Computed values

1. pair of neutral As and Tc atoms in vacuum, vs. E_cm, classical scattering on the repulsive part of V(r), lowest state found: scalar-relativistic CCSD(T) (remark: not checked against measurements; less sure, as one determinant describes the pair poorly) σ_MT(E = 100 eV) 4.44 Å², σ_MT(E = 300 eV) 2.81 Å², σ_MT(E = 1000 eV) 1.51 Å², σ_MT(E = 3000 eV) 0.810 Å²
2. densified amorphous SiO2, one NH3 molecule, at one cell's bottleneck, in a ring of 8 Si and 8 O atoms, centred 1.9 Å from the nearest atom of the undisturbed glass, closest contact H to O 1.99 Å: r²SCAN+rVV10 (remark: not checked against measurements; the glass is a bond-switching model) permeation activation energy E_P (maximum along the most favorable pathway through the glass, measured from the free gas) 0.79 eV, diffusion barrier (highest point on the lowest-barrier path through the glass, relative to the lowest-energy site) 1.40 eV, ZPVE contribution to the permeation energy barrier 0.14 eV
3. the gas-phase reaction Zn(OMe)2 + NH3 → Zn(NH2)(OMe) + MeOH: r²SCAN-D4//PBE0-D3(BJ) (remark: not checked against measurements; the saddle lies below the separated products; the reactants first form a complex; the barrier from the reactants' complex may be much higher) single-step enthalpy barrier at 298 K from separated reactants -17.5 kJ mol⁻¹
4. otherwise H-covered 4H-SiC(000-1), reaction SiCl2(g) → SiCl2* (addition to dangling bonds; the Si atom bridges the two sites) at two neighbouring top atoms (bare C and bare C), 0.98 nm² cell: HSE06-D3(BJ)//r²SCAN+rVV10 (remark: not checked against measurements) reaction energy relative to the separated reactants -4.46 eV
5. gaseous BEt3, name: triethylborane: binary-encounter-Bethe (BEB) theory on Hartree-Fock orbitals with an ωB97M-V threshold (remark: not checked against measurements) total EI cross section (12 eV) 0.505 Å², total EI cross section (15 eV) 2.01 Å², total EI cross section (20 eV) 6.27 Å², total EI cross section (30 eV) 12.6 Å², total EI cross section (50 eV) 17.8 Å², total EI cross section (70 eV) 18.9 Å²
6. gas-phase reaction HfCp(OiPr)3 → HfCp(OiPr)2 + OiPr: a collision-limit estimate on r²SCAN-D4//PBE0-D3(BJ) (remark: not checked against measurements) common logarithm of an upper bound on the high-pressure-limit rate constant in s⁻¹ at 200 °C -29.5, common logarithm of an upper bound on the high-pressure-limit rate constant in s⁻¹ at 300 °C -20.8, common logarithm of an upper bound on the high-pressure-limit rate constant in s⁻¹ at 400 °C -14.6
7. H/Si(110) (H-capped everywhere but the reacting site), gain peak (mostly the Si-H stretch of SiH bonded to Si) in the infrared difference spectrum (after less before, reacting groups only, field normal to the surface, 20 cm-1 line width) of the step SiH3* → SiH* + H2(g) (at two bonded surface atoms (Si-SiH3 and Si-H)), 1.3 nm² per periodic cell: r²SCAN+rVV10 (remark: not checked against measurements; this method's intensities are noisy on Si and Ge, and weak ones by twofold or more; the product may have lower forms) increase in I_IR per cell, reported as one line of the same peak amplitude 4.8 km/mol
8. a free-standing (100) film of 8 cation layers cut from tetragonal (P42/nmc) HfO2, indexed on a 3.6 × 3.6 × 5.2 Å cell, with 1 H2O taken up on each face per 37 Å² cell: r²SCAN+rVV10 (remark: this method missed its lab check; it may have no barrier to the lower form; only metastable) surface formation energy (mean of both faces, relative to the crystal and free H2O at 0 K) 0.94 J/m²